Calculated properties

Formula & Case & Method & Remark & Result \\
\hline
OH-terminated α-cristobalite SiO₂(101) with 4.9 single Si-OH groups per nm² & band of the O-C stretch of CH3 bonded to O (the 3rd highest in wavenumber of 3 such; one mode per cell) at the reacting site before the step O-Hf(OMe)3* + H2O → O-Hf(OH)(OMe)2* + MeOH (earlier: Hf(OMe)4 monomer binds at O-H and loses OMe as MeOH), lateral cell size 1.6 nm² & rev-vdW-DF2 & not checked against measurements & integrated IR absorption intensity per cell, polarised along the surface normal 0.5 km/mol \\
GaAs(110) passivated with one OH group on every outermost Ga and one H atom on every outermost As & band of the Ga-O stretch of O bonded to Ga and Mo (mixed with the skeletal bend at Mo bonded to Cl and three O; one mode per cell) at the reacting site after the step O-H* + MoO2Cl2 → O-MoO2Cl* + HCl, lateral cell size 1.4 nm² & rev-vdW-DF2 & not checked against measurements; the product may have lower forms & integrated IR absorption intensity per cell, polarised along the surface normal 1.3 km/mol \\
hydroxylated (0001) surface of α-Al₂O₃ at a bridging OH coverage of 15.3 nm⁻² & band of the symmetric C-H stretch of CH2 bonded to C and Si (one mode per cell) at the reacting site after the step O-H* + Si(nPr)Cl3 → O-Si(nPr)Cl2* + HCl, lateral cell size 1.4 nm² & PBEsol & not checked against measurements; the product may have lower forms & integrated IR absorption intensity per cell, polarised along the surface normal 3.8 km/mol \\
AlN(0001) with 0.75 ML OH and 0.25 ML H₂O on the top-layer Al atoms & band of the torsion of OH2 bonded to Al (mixed with the Al-O stretch of OH bonded to Al; one mode per cell), lateral cell size 1.0 nm² & PBEsol & not checked against measurements; the slab has an unscreened polarization field; rough, from few k-points & infrared intensity per cell, sum of the two in-plane polarizations 220 km/mol \\
pristine Rh(111) & band of the rock of CH3 bonded to Al and Rh (the lower in wavenumber of 2 such; one mode per cell) at the reacting site before the step Cl* + AlMe2* → AlMe2Cl (earlier: AlMe2Cl monomer dissociates at its bond to Cl), lateral cell size 1.0 nm² & rev-vdW-DF2 & not checked against measurements & integrated IR absorption intensity per cell, polarised along the surface normal 0.9 km/mol \\
amorphous InGaZnO4 with 6.9 OH per nm² & band of the Ga-O stretch of OH bonded to Ga (2 modes per cell) at the reacting site after the step O-GaMe2* + H2O → O-GaMe(OH)* + CH4 (earlier: GaMe3 binds at O-H and loses Me as CH4), 1.2 nm² cell & PBEsol & not checked against measurements; one small patch, and a learned potential made the glass; the product may have lower forms & integrated IR absorption intensity per cell, polarised along the surface normal 12 km/mol \\
2×1-reconstructed (100) face of silicon with one hydrogen atom chemisorbed on every dimer atom & band of the C-N stretch of N bonded to C and Mo (mixed with the symmetric Mo-N stretch of N bonded to C and Mo; the highest in wavenumber of 3 such; one mode per cell) at the reacting site after the step Si-H* + Mo(NtBu)2(NMe2)2 → Si-Mo(NtBu)2(NMe2)* + HNMe2, lateral cell size 1.2 nm² & PBEsol & not checked against measurements; the product may have lower forms; rough, from few k-points & infrared intensity per cell, sum of the two in-plane polarizations 100 km/mol \\
H₂S/zb-ZnS(110) (one molecule per top-layer Zn, 1/3 dissociated into SH and H) & band of the Mo-Cl stretch of Cl bonded to Mo (mixed with the skeletal bend at Mo bonded to Cl, two O and S; one mode per cell) at the reacting site after the step S-H* + MoO2Cl2 → S-MoO2Cl* + HCl, lateral cell size 1.2 nm² & PBEsol & not checked against measurements; the product may have lower forms; rough, from few k-points & infrared intensity per cell, sum of the two in-plane polarizations 76 km/mol \\
pristine Al(111) & band of the symmetric Si-C stretch of CH3 bonded to Si (one mode per cell) at the reacting site after the step SiMe3(NMe2) → SiMe3* + NMe2*, lateral cell size 1.1 nm² & PBEsol & not checked against measurements; the product may have lower forms & integrated IR absorption intensity per cell, polarised along the surface normal 7.2 km/mol \\
Si0.5Ge0.5(100), with OH on each dimer's Si and H on its Ge, on alternate sides of the row & band of the umbrella of CH3 bonded to Si (3 modes per cell) at the reacting site after the step O-H* + SiMe3(NMe2) → O-SiMe3* + HNMe2, 1.2 nm² cell & PBEsol & not checked against measurements; one random arrangement of the alloy; the product may have lower forms & integrated IR absorption intensity per cell, polarised along the surface normal 35 km/mol \\
hydroxylated hexagonal La2O3(0001), with 10.0 OH per nm² & band of the bend of OH bonded to Hf and two La (the highest in wavenumber of 3 such; one mode per cell) at the reacting site after the step O-H* + HfCl4 → O-HfCl3* + HCl, 1.2 nm² cell & r²SCAN+rVV10 & not checked against measurements; one of several forms of this termination; the product may have lower forms & integrated IR absorption intensity per cell, polarised along the surface normal 68 km/mol \\
hydroxylated monoclinic HfO2(001), with 7.6 bridging OH per nm² & band of the antisymmetric Hf-O stretch of O bonded to two Hf and Mo (mixed with the Hf-O stretch of O bonded to two Hf and Mo; antisymmetric Mo-O stretch of O bonded to two Hf and Mo; the lower in wavenumber of 2 such; one mode per cell) at the reacting site after the step O-H* + O-MoO2Cl* → (O)2MoO2* + HCl (earlier: MoO2Cl2 binds at O-H and loses Cl as HCl), 1.1 nm² cell & PBEsol & not checked against measurements; the product may have lower forms; less sure, as it couples to atoms that were held; rough, from few k-points & infrared intensity per cell, sum of the two in-plane polarizations 410 km/mol \\
hydroxylated w-ZnO(0001) with a bridging OH density of 5.6 nm⁻² & band of the O-H stretch of OH bonded to three Zn (3 modes per cell) at the reacting site before the step O-H* + HfCl4 → O-HfCl3* + HCl, lateral cell size 1.1 nm² & r²SCAN+rVV10 & not checked against measurements; the slab has an unscreened polarization field & integrated IR absorption intensity per cell, polarised along the surface normal 5.3 km/mol \\
pristine W(110) & band of the Ru-C stretch of C bonded to O, Ru and two W (the lower in wavenumber of 2 such; one mode per cell) at the reacting site after the step Ru(dmbd)(CO)3 → Ru(dmbd)(CO)2* + CO* (dmbd = 2,3-dimethylbutadiene), lateral cell size 1.1 nm² & PBEsol & not checked against measurements; the product may have lower forms & integrated IR absorption intensity per cell, polarised along the surface normal 0.7 km/mol \\
NH₂/NH-terminated β-Si₃N₄(0001) (6.0 NH₂ nm⁻², 6.0 NH nm⁻²) & band of the scissor of NH2 bonded to Hf (mixed with the scissor of NH2 bonded to Hf and Si; 2 modes per cell) at the reacting site after the step N-HfCl2(NH2)* + NH3 → N-HfCl(NH2)2* + HCl (earlier: HfCl4 binds at N-H and loses Cl as HCl, then NH3 replaces the grafted group's Cl with NH2, releasing HCl), lateral cell size 1.5 nm² & r²SCAN+rVV10 & not checked against measurements; the product may have lower forms & integrated IR absorption intensity per cell, polarised along the surface normal 33 km/mol \\
Si₀.₂₅Ge₀.₇₅(001)-2×1 (clean) & band of the umbrella of CH3 bonded to Si (one mode per cell) at the reacting site after the step SiH3CH3(g) → SiH2CH3* + H* (at the two atoms of one dimer (bare Si and bare Si)), lateral cell size 2.5 nm² & r²SCAN+rVV10 & not checked against measurements; the product may have lower forms & integrated IR absorption intensity per cell, polarised along the surface normal 0.3 km/mol \\